When an As dangling bond (backed by two Ga and one As) near the interface of Al2O3 on As-terminated GaAs(001) (1.2 Å into the GaAs from interface 1, the upper As-terminated (001) face of GaAs against Al2O3, total charge 0, reaction: As• + H2O → As-OH + H) is calculated with r²SCAN + transition-state theory with a kT/h prefactor (remark: one path at one site in one model; the released atom ends up bonded, not free; not checked against measurements), the log10 of the zero-point-corrected forward rate per second (at 125 °C) is 4.5, the log10 of the zero-point-corrected forward rate per second (at 400 °C) is 8.2, the log10 of the zero-point-corrected reverse rate per second (at 125 °C) is 1.6 and the log10 of the zero-point-corrected reverse rate per second (at 400 °C) is 6.4. When an unbroken C-O bond near the SiO$_2$-on-4H-SiC(1$\bar{1}$00) interface (0.4 Å into the amorphous SiO2 from interface 1, total charge 0, reaction: C-O + HF → C-F + H-O) is calculated with HSE06 + transition-state theory with a kT/h prefactor (remark: one path at one site in one model; may include a change elsewhere in the stack; not checked against measurements), the log10 of the zero-point-corrected forward rate per second (at 125 °C) is -14.2, the log10 of the zero-point-corrected forward rate per second (at 400 °C) is -2.9, the log10 of the zero-point-corrected reverse rate per second (at 125 °C) is 0.9 and the log10 of the zero-point-corrected reverse rate per second (at 400 °C) is 6.0. When a Si dangling bond (backed by three Si, a centre of the Pb family) near the interface of SiO2 on Si(001) (model 3) (0.9 Å into the Si from interface 1, total charge 0, reaction: Si-H + HF → Si-F + H2) is calculated with RPBE + transition-state theory with a kT/h prefactor (remark: one path at one site in one model; not checked against measurements), the log10 of the zero-point-corrected forward rate per second (at 125 °C) is -3.2 and the log10 of the zero-point-corrected forward rate per second (at 400 °C) is 3.6. When an N dangling bond (backed by two Si) near the interface of Si3N4 on the polar faces of Al0.25Ga0.75N (2.4 Å into the amorphous Si3N4 from interface 2, the N face, (000-1), of Al0.25Ga0.75N against Si3N4, total charge 0, reaction: N-H + H′2 → N-H′ + HH′) is calculated with RPBE + transition-state theory with a kT/h prefactor (remark: one path at one site in one model; an end point may not be fully relaxed; more than one step, with one saddle converged; not checked against measurements), the log10 of the zero-point-corrected forward rate per second (at 125 °C) is -1.3 and the log10 of the zero-point-corrected forward rate per second (at 400 °C) is 4.7. When V_O near the interface of orthorhombic HfO$_2$ with its (100) face on amorphous SiO$_2$ (1.9 Å into the amorphous SiO2 from interface 1, total charge 0, reaction: Si-Si + H2 → Si-H + H-Si) is calculated with RPBE + transition-state theory with a kT/h prefactor (remark: one path at one site in one model; may include a change elsewhere in the stack; not checked against measurements), the log10 of the zero-point-corrected forward rate per second (at 125 °C) is -18.9 and the log10 of the zero-point-corrected forward rate per second (at 400 °C) is -5.7. When an O vacancy in the interface region of GeO$_2$ on Ge(001), model 2 (1.5 Å into the Ge from interface 1, total charge 0, reaction: Ge-Ge + H2O → Ge-OH + H-Ge) is calculated with r²SCAN+rVV10 + transition-state theory with a kT/h prefactor (remark: one path at one site in one model; not checked against measurements), the log10 of the zero-point-corrected forward rate per second (at 125 °C) is -11.6 and the log10 of the zero-point-corrected forward rate per second (at 400 °C) is -1.3. We ran RPBE + transition-state theory with a kT/h prefactor on an ordinary Si-O bond near the interface of HfSiO$_4$ with Si(001) (0.1 Å into the Si from interface 1, the upper (001) face of Si against HfSiO4, total charge 0, reaction: Si-O + H2 → Si-H + H-O) (remark: one path at one site in one model; not checked against measurements) and found that its log10 of the zero-point-corrected forward rate per second (at 125 °C) is -14.5, its log10 of the zero-point-corrected forward rate per second (at 400 °C) is -3.0, its log10 of the zero-point-corrected reverse rate per second (at 125 °C) is 1.3 and its log10 of the zero-point-corrected reverse rate per second (at 400 °C) is 6.3. We ran HSE06 + transition-state theory with a kT/h prefactor on a Ge-centred dangling bond with Si₂Ge back-bonds near the SiO$_2$/Si$_{0.5}$Ge$_{0.5}$(001) interface with Si$_{0.5}$Ge$_{0.5}$ at its own relaxed lattice constant (1.4 Å into the Si0.5Ge0.5 from interface 1, total charge 0, reaction: Ge• + HF → Ge-F + H) (remark: one path at one site in one model; the released atom ends up bonded, not free; not checked against measurements) and found that its log10 of the zero-point-corrected forward rate per second (at 125 °C) is -7.3, its log10 of the zero-point-corrected forward rate per second (at 400 °C) is 1.2, its log10 of the zero-point-corrected reverse rate per second (at 125 °C) is -0.3 and its log10 of the zero-point-corrected reverse rate per second (at 400 °C) is 5.3. We ran HSE06 + transition-state theory with a kT/h prefactor on a Ga dangling bond backed by two As atoms and one O atom near the Al$_2$O$_3$ interface with the cation-terminated (001) face of In$_{0.5}$Ga$_{0.5}$As (0.5 Å into the In0.5Ga0.5As from interface 1, the upper cation-terminated (001) face of In0.5Ga0.5As against Al2O3, total charge 0, reaction: Ga-H → bare Ga + H on a nearby anion) (remark: one path at one site in one model; not checked against measurements) and found that its log10 of the zero-point-corrected forward rate per second (at 125 °C) is -2.0, its log10 of the zero-point-corrected forward rate per second (at 400 °C) is 4.3, its log10 of the zero-point-corrected reverse rate per second (at 125 °C) is 10.3 and its log10 of the zero-point-corrected reverse rate per second (at 400 °C) is 11.6. When a-Al$_2$O$_3$/a-SiO$_2$ interface with a nearby oxygen vacancy (2.6 Å into the amorphous Al2O3 from interface 1, total charge +2, reaction: H in the O vacancy + H on a nearby anion → the vacancy + H2) is calculated with HSE06 + transition-state theory with a kT/h prefactor (remark: one path at one site in one model; the H2 is bound to the site; not checked against measurements), the log10 of the zero-point-corrected forward rate per second (at 125 °C) is 9.0 and the log10 of the zero-point-corrected forward rate per second (at 400 °C) is 10.8. When V_O near the Al$_2$O$_3$/Si(001) interface (2.8 Å into the amorphous Al2O3 from interface 1, the upper (001) face of Si against Al2O3, total charge 0, reaction: the O vacancy + H2 → 2 H on its cations) is calculated with HISS + transition-state theory with a kT/h prefactor (remark: one path at one site in one model; not checked against measurements), the log10 of the zero-point-corrected forward rate per second (at 125 °C) is 3.0, the log10 of the zero-point-corrected forward rate per second (at 400 °C) is 7.3, the log10 of the zero-point-corrected reverse rate per second (at 125 °C) is -12.7 and the log10 of the zero-point-corrected reverse rate per second (at 400 °C) is -2.0. When an O vacancy near the SiO$_2$/GaN interface, polar faces of GaN (6.1 Å into the amorphous SiO2 from interface 1, the Ga face, (0001), of GaN against SiO2, total charge 0, reaction: Si-Si + H2 → Si-H + H-Si) is calculated with HISS + transition-state theory with a kT/h prefactor (remark: one path at one site in one model; may include a change elsewhere in the stack; not checked against measurements), the log10 of the zero-point-corrected forward rate per second (at 125 °C) is -13.4, the log10 of the zero-point-corrected forward rate per second (at 400 °C) is -2.4, the log10 of the zero-point-corrected reverse rate per second (at 125 °C) is -37.4 and the log10 of the zero-point-corrected reverse rate per second (at 400 °C) is -16.6.